BaBiAs2 (C2/m) / r²SCAN / density: 6.58 g/cm³ / energy above competing phases: 32 meV/atom / cohesive energy: 3.22 eV/atom / states at Fermi level: 0.10 per eV per atom